First-principles data

Calculations on cubic antiperovskite K₃OCl (compare: mixture) with BEEF-vdW yield a formation energy calculated with the BEEF-vdW functional of -1.485 eV per atom, a BEEF-vdW ensemble spread in E_form of 0.212 eV per atom, an ensemble spread of the energy of decomposition into competing phases of 26 meV/atom and an ensemble fraction with E < E(competing-phase mixture) of 25 %. Calculations on Ti₅Be₂B₄ [Imm2, no. 44] (compare: mixture) with BEEF-vdW yield a formation energy calculated with the BEEF-vdW functional of -0.629 eV per atom, a BEEF-vdW ensemble spread in E_form of 0.065 eV per atom, an ensemble spread of the energy of decomposition into competing phases of 10 meV/atom and an ensemble fraction with E < E(competing-phase mixture) of 0.0 %. Calculations on Lu3PtAg2Al3 [P-62m] (compare: mixture) with BEEF-vdW yield a formation energy calculated with the BEEF-vdW functional of -0.584 eV per atom, a BEEF-vdW ensemble spread in E_form of 0.107 eV per atom, an ensemble spread of the energy of decomposition into competing phases of 41 meV/atom and an ensemble fraction with E < E(competing-phase mixture) of 13 %. With BEEF-vdW, we obtain for ZrOs₂Si₂ [I4/mmm, no. 139] (compare: mixture) a formation energy calculated with the BEEF-vdW functional of -0.577 eV per atom, a BEEF-vdW ensemble spread in E_form of 0.111 eV per atom, an ensemble spread of the energy of decomposition into competing phases of 61 meV/atom and an ensemble fraction with E < E(competing-phase mixture) of 11 %. Calculations on gamma-Nb4N3 [I4/mmm] (compare: mixture) with BEEF-vdW yield a formation energy calculated with the BEEF-vdW functional of -0.917 eV per atom, a BEEF-vdW ensemble spread in E_form of 0.184 eV per atom, an ensemble spread of the energy of decomposition into competing phases of 23 meV/atom and an ensemble fraction with E < E(competing-phase mixture) of 0.0 %. Calculations on LuScF6 [Fm-3m] (compare: mixture) with BEEF-vdW yield a formation energy calculated with the BEEF-vdW functional of -4.134 eV per atom, a BEEF-vdW ensemble spread in E_form of 0.242 eV per atom, an ensemble spread of the energy of decomposition into competing phases of 32 meV/atom and an ensemble fraction with E < E(competing-phase mixture) of 65 %. Calculations on CaZn₂P₂ [P3̄m1, no. 164] (compare: elements) with BEEF-vdW yield a formation energy calculated with the BEEF-vdW functional of -0.726 eV per atom and a BEEF-vdW ensemble spread in E_form of 0.085 eV per atom. Calculations on RhIrAl₂ [Fm3̄m, no. 225] (compare: elements) with BEEF-vdW yield a formation energy calculated with the BEEF-vdW functional of -1.020 eV per atom and a BEEF-vdW ensemble spread in E_form of 0.077 eV per atom. With BEEF-vdW, we obtain for Si2O3(SO4) [C2] (compare: mixture) a formation energy calculated with the BEEF-vdW functional of -2.077 eV per atom, a BEEF-vdW ensemble spread in E_form of 0.166 eV per atom, an ensemble spread of the energy of decomposition into competing phases of 7 meV/atom and an ensemble fraction with E < E(competing-phase mixture) of 94 %. With BEEF-vdW, we obtain for Hf₂CO₂ [R3̄m, no. 166] (compare: mixture) a formation energy calculated with the BEEF-vdW functional of -2.274 eV per atom, a BEEF-vdW ensemble spread in E_form of 0.206 eV per atom, an ensemble spread of the energy of decomposition into competing phases of 51 meV/atom and an ensemble fraction with E < E(competing-phase mixture) of 0.0 %. With BEEF-vdW, we obtain for Mg₂RhH₆ [Fm3̄m, no. 225] (compare: mixture) a formation energy calculated with the BEEF-vdW functional of -0.107 eV per atom, a BEEF-vdW ensemble spread in E_form of 0.085 eV per atom, an ensemble spread of the energy of decomposition into competing phases of 10 meV/atom and an ensemble fraction with E < E(competing-phase mixture) of 0.0 %. Calculations on Zr2CAs [P63/mmc] (compare: mixture) with BEEF-vdW yield a formation energy calculated with the BEEF-vdW functional of -0.959 eV per atom, a BEEF-vdW ensemble spread in E_form of 0.176 eV per atom, an ensemble spread of the energy of decomposition into competing phases of 17 meV/atom and an ensemble fraction with E < E(competing-phase mixture) of 15 %.